First-principles data

| Formula | Symmetry | System | Functional | Remark | Result | lab value |
|---|---|---|---|---|---|---|
| tetragonal tantalum tungsten carbide Ta<sub>2</sub>WC<sub>3</sub> | I4/mmm | (001) slab, thickness t = 13.2 Å | DFT-LDA | doubtful: it includes the strain energy of another functional's geometry | surface energy 1.74 J/m² | - |
| MgZn3Ga2P2N8 | P1 | - | PET-OMAD-S+D3(BJ) (machine-learned potential) | - | bulk modulus 187 GPa | - |
| Ca-Pd-Au compound Ca<sub>2</sub>PdAu | - | (110)-cut slab, ≈10 Å thick, Ca → Mg substitution at the outermost Ca sites | MS-B86bl | - | calculated band gap 0.00 eV | - |
| monoclinic Sc-Zr-Ni compound Sc<sub>2</sub>Zr<sub>3</sub>Ni<sub>2</sub> | C2/m | (001) slab, thickness t = 15.0 Å | HISS | - | calculated band gap 0.00 eV | - |
| zircon-type HoPO<sub>4</sub> | - | (110) slab, thickness t = 4.9 Å | r2SCAN+SOC | doubtful: differences from other cells or methods may come from unequal k-meshes, smearings or other settings | largest orbital moment on one atom, in size 1.018 μB | - |
| orthorhombic palladium bismuth arsenide Pd<sub>4</sub>BiAs<sub>3</sub> | Imm2 | (010) slab, thickness t = 6.0 Å | optB88-vdW | - | density of states within about 0.2 eV of the Fermi level 0.657 states/eV per atom | - |
| RhAg2Zn5 | I4/mmm | - | N12 | doubtful: it includes the strain energy of another functional's geometry | formation energy -0.19 eV per atom | - |
| orthorhombic nickel silicide Ni<sub>2</sub>Si | Pmmn | (010) slab, thickness t = 7.5 Å | HSEsol | - | work function 5.06 eV | Ni2Si (Pnma): work function = 4.94 eV |
| rhombohedral scandium indium aluminum nitride ScIn<sub>2</sub>AlN<sub>4</sub> | R3m | (11-20) slab, thickness t = 4.7 Å | GGA-PBEsol | - | calculated band gap 0.00 eV | - |
| YZrGe | I4/mmm | Al substituting for Ge, 1 in 10 | r2SCAN meta-GGA | - | density of states within about 0.4 eV of the Fermi level 0.989 states/eV per atom | - |
| tetragonal Ti-Pd compound TiPd<sub>2</sub> | I4/mmm | (001) slab, thickness t = 8.6 Å | r2SCAN+SOC | - | surface energy 1.81 J/m² | - |
| rhombohedral Ir<sub>4</sub>As<sub>4</sub>Te<sub>3</sub>Se | R3 | - | GGA-PBEsol | - | Poisson's ratio (Hill average) 0.249; longitudinal speed of sound in a polycrystal 5.123 km/s; transverse speed of sound in a polycrystal 2.963 km/s; elastic Debye temperature 366.5 K | - |